Simulation summary

AgHg2AlSe2S2 (Cm) was studied in DFT-HSE06, where its mean electron mass equals 0.15 electron masses.
KMgBiBr6 (P312) was studied in AM05 (remark: doubtful), where its mean electron mass equals 0.93 electron masses.
Within DFT-r2SCAN, the scandium aluminum silver selenide ScAl4AgSe8 (R3m) is found to have a mean electron mass of 0.16 electron masses.
Within r²SCAN+rVV10, Sc2O2Se (P-3m1) is found to have a mean electron mass of 0.76 electron masses.
the rubidium lithium hydride Rb4LiH5 (R-3m) was studied in DFT-HSE06 (remark: doubtful), where its mean electron mass equals 0.55 electron masses.
YInGaAlP4 (Pm) was studied in DFT-HSE06, where its mean electron mass equals 0.21 electron masses.
InBNAs (Amm2) was studied in optB88-vdW, where its mean electron mass equals 0.18 electron masses.
Within mBJ, AuPO4 (I-4) is found to have a mean electron mass of 3.11 electron masses.